Task: estimate the RPBE ΔSCF on r²SCAN+rVV10 geometries result for a Zr atom (in C6H18N3Zr; bonded to 3 N, and to N of the surface) of the adsorbed product of the step Zr(NMe2)4 → Zr(NMe2)3* + NMe2* on clean TiN(100) slab (adsorbed at a surface density of 0.86 × 10¹⁴ per cm²) (remark: not checked against measurements; the program warned about the relaxation's electronic state; the product may have lower forms; less sure for a transition metal in a compound).
Answer: core-level Zr 3d5/2 binding-energy shift (relative to Zr bonded to 4 N in gaseous Zr(NMe2)4, after adding the adsorbate-free surface's work function) -2.45 eV

Task: estimate the r²SCAN ΔSCF on r²SCAN+rVV10 geometries result for a surface Zr atom (bonded to 6 O; 0.9 Å below the adsorbate-free surface's top heavy atom) beside reacted acetylacetone (enol) (split into C5H7O2 (on Zr) and H (on O)) on bare monoclinic ZrO2(001) (coverage 0.93 per nm²) (remark: its lab check passed, but had no case like this; the surface is metastable, as it has a lower form; other products may be lower; less sure for a transition metal in a compound).
Answer: Zr 3d5/2 binding energy shift relative to the substrate peak -0.07 eV, initial-state component of the Zr 3d5/2 binding energy shift with respect to the substrate line -0.20 eV and final-state relaxation term in BE(Zr 3d5/2) − BE(substrate Zr 3d5/2) 0.13 eV

Q: What does r²SCAN ΔSCF on r²SCAN+rVV10 geometries give for a Zr atom (in Cl3Zr; bonded to 3 Cl, and to 3 O of the surface) of the adsorbed product of the step O-H* + ZrCl4 → O-ZrCl3* + HCl on hydroxyl-covered β-Ga2O3(010) slab with 5.8 terminal and 5.8 bridging OH per nm² of surface (adsorbed at a surface density of 0.73 × 10¹⁴ per cm²) (remark: not checked against measurements; the product may have lower forms; less sure for a transition metal in a compound)?
A: The Zr 3d5/2 binding energy shift relative to Zr bonded to 4 Cl in gas-phase ZrCl4 is -1.89 eV, the initial-state Zr 3d5/2 chemical shift referenced to Zr bonded to 4 Cl atoms in the free ZrCl4 molecule is -0.87 eV and the final-state relaxation contribution to the Zr 3d5/2 chemical shift from zirconium bonded to 4 chlorine atoms in the free ZrCl4 molecule is -1.02 eV.

Q: What does HSE06 ΔSCF on r²SCAN+rVV10 geometries give for a Zr atom (bonded to 4 Cl, and to 2 O of the surface) of intact adsorbed ZrCl4 on clean a-Al2O3 slab (adsorbed at a surface density of 0.90 × 10¹⁴ per cm²) (remark: not checked against measurements; one small patch, and a learned potential made the glass; at best metastable, as a reacted form is lower; less sure for a transition metal in a compound)?
A: The Zr 3d5/2 binding energy shift relative to Zr bonded to 4 Cl in gas-phase ZrCl4 is -0.89 eV.